Calculated properties

Crystal	Space group	System	Method	Remark	Dipole moment per step-edge period μ$_{step}$ (positive for a work function decrease) [D]
NiAl	Pm$\bar{3}$m, No. 221	step along [011] on the Al-terminated (100) surface, unreconstructed, one layer high, from the vicinal (6 -1 1) surface with terraces 12.2 Å wide, lowest-energy edge termination in PBEsol at midway chemical potentials, whose least coordinated atom is Al with 7 neighbours, with 1 fewer Al atom per period than the crystal and its terraces would have	LDA on rescaled PBEsol geometries	such dipoles came out smaller than the few measured ones	-0.195
CoSi2	-	A step (close-packed, with a square microfacet) on the (111) surface, fluorite structure, unreconstructed, terrace ending in a whole Si-Co-Si layer, one layer high, from the vicinal (113) surface with terraces 5.4 Å wide, third lowest-energy edge termination in PBEsol at midway chemical potentials, whose least coordinated atom is Co with 4 neighbours, with 1 fewer Si atom per period than the crystal and its terraces would have	GGA-PBEsol	such dipoles came out smaller than the few measured ones	0.599